NaLiPbF₆ (P3̄1c); DFT-r2SCAN; effective mass of conduction electrons within the a–b plane 1.0 m_0; effective electron mass in the c direction 1.2 m_0